First-principles data

[r²SCAN] YIn [P4/mmm, no. 123], spin polarisation off: formation enthalpy = -0.61 eV/atom
[r²SCAN] Sc5TaN6 [C2/m], interstitial Cl (remark: with one N atom pushed out of its site): relaxation volume of one Cl interstitial = 23.2 Å³
[HSE06+D3] ordered ZnTe0.5Se0.5 [R3m, no. 160]: magnetization M = 0.00 μ_B/atom
[r2SCAN+rVV10] Ag6MgF12 [R-3]: maximum local moment m_max = 0.42 μ_B, μ_0M_s = 0.18 T, magnitude of the spin polarization at the Fermi level = 100 %, FM stabilisation energy against the most favourable competing order = 7 meV per magnetic atom